First-principles data

rev-vdW-DF2//r2SCAN+rVV10 predicts that the reaction Si(OH)(OtBu)3 → C12H27O4Si* + H* (by O-H scission; Si(OH)(OtBu)3 = tris(tert-butoxy)(hydroxy)silane) at a full inhibitor layer of (dimethylamino)trimethylsilane (bound by SiMe3(NMe2) → SiC5H14N* + ½ H2; 1.9 per nm²), less one molecule per cell, on pristine Ru(0001) (1.57 nm² supercell) (remark: not checked against measurements) has a reaction energy with the products still adsorbed, referenced to the separated reactants of -1.01 eV.
optB88-vdW//r2SCAN+rVV10 predicts that the reaction SiH2I2 → SiH2I* + I* at a full inhibitor layer of butanethiol (bound by BuSH → C4H9S* + ½ H2; 6.1 per nm²), less one molecule per cell, on pristine W(110) (1.48 nm² supercell) (remark: not checked against measurements; a product has no bond to the surface, and might desorb; other bonds change too; the inhibitors move aside, over an unknown barrier; the reference layer relaxed to a lower form) has a reaction energy with the products still adsorbed, referenced to the separated reactants of -2.24 eV.
r2SCAN+rVV10 gives the reaction O-H* + Ru(cymene)(chd) → O-Ru(chd)(cymene·H)* (Ru(cymene)(chd) = (1,3-cyclohexadiene)(p-cymene)ruthenium) on amorphous MoO3 surface bearing 4.1 OH groups per square nanometer, a model of the native oxide on Mo metal (1.46 nm² supercell) (remark: not checked against measurements; a structure isn't fully relaxed; one patch of a glass that a learned potential made) a reaction energy to the adsorbed products relative to the separated reactants (annealed surface) of -0.96 eV.
rev-vdW-DF2//r2SCAN+rVV10 predicts that the reaction MoH2(C5H5)* + H2 → MoH3* + CpH on amorphous Al2O3 with 7.2 OH per nm², carrying the product of O-H* + MoCp2H2 → O-MoH2(C5H5)* + CpH (1.11 nm² cell) (remark: not checked against measurements; one patch of a glass that a learned potential made; the slab has a lower form) has a reaction energy with the products still adsorbed, referenced to the separated reactants of 0.51 eV, an overall reaction energy, separated reactants to separated products of 3.24 eV, an overall energy change from isolated reactants to isolated products (with annealing of the surface) of 2.98 eV and a byproduct desorption energy, E_des of 2.73 eV.
optB88-vdW//r2SCAN+rVV10 gives the reaction [C4H9S]* + RuCpEt(CO)2 → [C4H9S]Ru(C5H5)Et(CO)* + CO (RuCpEt(CO)2 = dicarbonyl(cyclopentadienyl)(ethyl)ruthenium) at a full inhibitor layer of butanethiol (bound by BuSH → C4H9S* + ½ H2; 5.6 per nm²), less one molecule per cell, on bare TiN(100) slab (1.78 nm² supercell) (remark: not checked against measurements; its electronic state is in doubt; other bonds change too; the reference layer relaxed to a lower form) a reaction energy with the products still adsorbed, referenced to the separated reactants of 1.75 eV.
rev-vdW-DF2//r2SCAN+rVV10 gives the reaction Ru(EtCp)2 → RuC14H17* + H* (Ru(EtCp)2 = bis(ethylcyclopentadienyl)ruthenium) at a full inhibitor layer of butanethiol (bound by BuSH → C4H9S* + H*; 0.7 per nm²) on dried a-SiO2 substrate with strained Si exposed at the surface and free OH at 1.4 groups/nm² (1.45 nm² supercell) (remark: not checked against measurements; one patch of a glass that a learned potential made; the slab has a lower form) a reaction energy with the products still adsorbed, referenced to the separated reactants of 0.14 eV.
optB88-vdW//r2SCAN+rVV10 gives the reaction Hf(NMe2)4 → HfC8H24N4(H)* (in which the surface's O-H bond parts, with what it took from the surface in brackets; Hf(NMe2)4 = tetrakis(dimethylamido)hafnium) at a full inhibitor layer of butanoic acid (bound by nPrCOOH + OH* → C4H7O2* + H2O; 5.0 per nm²) on amorphous HfO2 surface bearing 6.7 OH groups per nm² (1.19 nm² supercell) (remark: not checked against measurements; a product has no bond to the surface, and might desorb; a surface atom is drawn up, over an unknown barrier; one patch of a glass that a learned potential made) a reaction energy with the products still adsorbed, referenced to the separated reactants of 2.07 eV.
r2SCAN+rVV10 predicts that the reaction Cl* + MoOCl4 → MoOCl5* (bound by one of its O in the place of that Cl) on Si(100) (2×1) reconstructed surface with every dimer atom capped by one Cl (1.18 nm² supercell) (remark: not checked against measurements) has a reaction energy with the products still adsorbed, referenced to the separated reactants of -0.05 eV.